Simulation summary

Compound & System & Functional & Shortest bond length from Hf to the ligand's alcohol O [Å] & Longest bond length from Hf to the ligand's alcohol O [Å] & Bond length from Hf to the ligand's carboxyl O [Å] & Bond length from Hf to the ligand's amine N [Å] & Bond length from Hf to hydroxide [Å] & Shortest bond length from Hf to water [Å] \\
\hline
aqueous [Hf(C6H10NO4)(OH)(H2O)2] & distorted capped trigonal prismatic, singlet, ligand bound by 2 alcohol O, 1 amine N and 1 carboxyl O; ligand, in any protonation state: bicinate & B3LYP-D4/C-PCM with no outer waters & 2.017 & 2.071 & 2.163 & 2.487 & 2.076 & 2.316 \\